Computed values

With PBE, we obtain for monoclinic SnSi5Ge6 (space group Cm) an enthalpy of formation of 0.0 eV atom⁻¹.
Calculations on Sn2HfS6 (space group P-3m1) with r2SCAN+D3(BJ) yield a cell length a of 3.645 Å, a c of 17.75 Å, a ρ of 4.944 g cm⁻³, an average nearest-neighbor distance of 2.557 Å, a shortest bond length from Hf to its first coordination sphere of 2.540 Å and a longest Hf–neighbour distance in the first coordination sphere of 2.540 Å.